{"compound": "asymmetric 45.0° grain boundary (4 -4 1)/(-1 -14 10) (Σ99) in fcc Cu", "method": "r²SCAN + Landauer transport", "remark": "this method missed its lab check; a form of nearly equal energy has another resistance", "specific resistance [fΩ m²]": 0.209, "mean electron reflection probability [%]": 19.5, "areal Landauer conductance [×10¹⁵ S/m²]": 0.9355}
{"compound": "single As-for-Si substitution 0.6 Å beneath the terminating Ni layer of δ-Ni2Si(100)", "system": "axis convention b < a < c, As relaxes away from the substitutional site", "method": "rev-vdW-DF2", "remark": "this method missed its lab check on pure metals", "segregation energy E_seg with respect to the same type of site at a depth of 3.5 Å (negative if this site is favoured) [eV]": -1.27}
{"compound": "H-covered In0.25Ga0.75N(0001)-2×2 with N adatoms", "system": "reaction Mg(C5H5)2(g) + H* → MgC5H5* + C5H6(g) (exchange with a surface group; the molecule's C atom bonds to the surface group's H atom, and the rest of the molecule stays on the surface) at a surface N adatom, 1.11 nm² cell", "method": "HSE06-D3(BJ)//r²SCAN+rVV10", "remark": "not checked against measurements; one random arrangement of the alloy", "transition-state energy relative to the adsorbed state [eV]": 2.00, "ΔETS with reactants at infinite separation as reference [eV]": 0.18, "reverse barrier (from the adsorbed state) [eV]": 1.20, "overall activation energy, largest rise from any state to a later one, with desorption included [eV]": 2.40}
{"compound": "m-HfO2", "system": "gold dopant on a hafnium site, μ_tot(q = +1) = 0 μB, μ_tot(q = 0) = 1 μB, q = 0 in a metastable atomic configuration", "method": "HISS", "remark": "one charge is never the lowest (negative U); this method missed its lab check", "transition level ε(1+/0) measured from the VBM [eV]": 2.12, "transition level ε(1+/0) measured down from the CBM [eV]": 4.45}
{"compound": "pair of neutral Cl and Mo atoms in vacuum", "system": "lowest electronic state found, classical scattering, repulsive part of the potential, vs. center-of-mass energy", "method": "scalar-relativistic MP2", "remark": "not checked against measurements", "MTCS at 100 eV [Å²]": 3.91, "MTCS at 300 eV [Å²]": 2.40, "MTCS at 1000 eV [Å²]": 1.22, "MTCS at 3000 eV [Å²]": 0.588}
{"compound": "GaPd2Ca2", "space_group": "#15", "system": "r2SCAN-relaxed structure, b < c < a", "method": "DFT-PBEsol", "resistivity × mean free path (constant MFP, based on direction-averaged conductivity) [×10⁻¹⁶ Ω m²]": 33.5}
{"compound": "CH2CCHCCH adsorbed on the (100) facet of RuAl with Al as the terminating layer", "method": "detailed balance with unit sticking on rev-vdW-DF2", "remark": "this method missed its lab check on binding energies", "desorption rate constant at 200 °C, log10(k/s⁻¹)": -12.3, "desorption rate constant at 300 °C, log10(k/s⁻¹)": -6.6, "desorption rate constant at 400 °C, log10(k/s⁻¹)": -2.7}
{"compound": "clean Ru(0001) single-crystal surface", "system": "ordered monolayer of the phosphonic acid C8H19O3P (R-PO(OH)2 → RPO3H* + ½ H2, R = octyl), 3.17 molecules per square nanometre, with 1 in the computational cell", "method": "BEEF-vdW on rev-vdW-DF2 geometries", "remark": "not checked against measurements", "energy change per molecule on reaction of the gas with the uncoated surface (negative if energy is released) [eV]": -2.03, "φ (uncoated substrate) [eV]": 5.23}
{"compound": "amorphous In-Ga mixed oxide with a molar In-to-Ga ratio of 1:1", "system": "O atom (bonded to 3 In and 1 Ga; to 2 In and 1 Ga without the defect; 3.04 Å from the defect) at an O vacancy holding one H (charge +1; as H on metal; the missing O was bonded to 4 In; nearest metals In at 2.2 Å, In at 2.3 Å, In at 2.4 Å, In at 2.5 Å and In at 3.7 Å)", "method": "DFT-r2SCAN", "remark": "not checked against measurements; a learned potential made the glass; without the cell's charged background, about 0.2 eV higher per unit of positive charge; with the core hole its sign may differ", "initial-state O 1s binding energy relative to the average for oxygen in the defect-free film [eV]": 0.12, "initial-state chemical shift of the O 1s XPS binding energy from the same atom's defect-free value [eV]": 0.41}
{"compound": "gaseous AlFBr2", "system": "name: dibromofluoroaluminium", "method": "ωB97M-V//ωB97X-D3(BJ)", "Br 4p contribution to the orbital from which the electron is removed in vertical ionisation [%]": 98, "r.m.s. radius of the orbital that loses an electron on vertical ionisation [Å]": 2.3}
{"compound": "4H-SiC", "system": "silicon vacancy, ground-state structure at each charge state q", "method": "DFT-r2SCAN", "remark": "the spin is unsure; not checked against measurements", "lowest eigenvalue of the elastic dipole tensor in charge state 0 (positive for lattice expansion) [eV]": 2.9, "middle principal value of the elastic dipole tensor Pij at q = 0 (positive = expands the crystal) [eV]": 5.3, "highest principal component of the elastic dipole tensor, P_max (charge state 0, positive for expansion of the host) [eV]": 6.1}
{"compound": "substrate-free ultrathin film of anatase-type TiO2 (parent space group I41/amd, (001) orientation, 6 cation layers)", "system": "(2×2) cell, 6 H2O(ads)/57 Å² on each side", "method": "one-shot HSE06 on r²SCAN+rVV10 orbitals and geometries", "remark": "not checked against measurements; some molecules are loosely bound and turn easily; sensitive to the arrangement of H; one-shot gaps come out too wide in this compound; the k-mesh can miss a band edge", "electron affinity from the bulk band edge for the surface with the higher vacuum level [eV]": 2.97, "electron affinity (EA) based on the bulk conduction band edge, on the side where the vacuum level is lower [eV]": 2.90}
{"compound": "pair of neutral S and Xe atoms in vacuum", "system": "lowest-energy electronic solution found", "method": "scalar-relativistic r²SCAN", "ε_HOMO(R = 1.2 Å) [eV]": -4.50, "ε_HOMO(R = 1.3 Å) [eV]": -4.63, "ε_HOMO(R = 1.4 Å) [eV]": -4.79, "ε_HOMO(R = 1.5 Å) [eV]": -4.95, "ε_HOMO(R = 1.6 Å) [eV]": -5.11, "ε_HOMO(R = 1.8 Å) [eV]": -5.35}
{"compound": "amorphous InGaZnO4 surface with an OH density of 6.9 nm⁻²", "system": "reaction O-Si(SiCl3)Cl2* + H2O → O-Si(SiCl3)Cl(OH)* + HCl (co-reactant's ligand exchange; following O-H* + Si2Cl6 → O-Si(SiCl3)Cl2* + HCl; the grafted Si is bonded to one O of the surface; SiCl3 = trichlorosilyl), periodic surface cell, 1.16 nm²", "method": "r²SCAN+rVV10", "remark": "one patch of a glass that a learned potential made", "Si-O internuclear distance across the new bond in the optimized product structure [Å]": 1.65}
{"compound": "CrB-type SrGe", "system": "relaxed using the r2SCAN functional, c the shortest axis and b the longest", "method": "DFT-r2SCAN", "G/A (ballistic) across (001) [×10¹⁵ S/m²]": 0.241, "G/A (ballistic) across (100) [×10¹⁵ S/m²]": 0.168, "G/A (ballistic) across (010) [×10¹⁵ S/m²]": 0.0989, "G/A (ballistic) across (110) [×10¹⁵ S/m²]": 0.165, "G/A (ballistic) across (101) [×10¹⁵ S/m²]": 0.220, "G/A (ballistic) across (011) [×10¹⁵ S/m²]": 0.229}
{"compound": "O vacancy near the interface of a-Al2O3 on In2O3(001) in the bixbyite (Ia-3) structure", "system": "interface 1, depth 0.1 Å into a-Al2O3, CN(Al) = 2, CN(In) = 2", "method": "DFT-r2SCAN", "remark": "one site in one model; shallow levels aren't counted; a nearby site is lower; a lower state of another sort isn't counted; a lower structure may be missing", "stable charge state across the band gap of bixbyite In2O3 [e]": 2}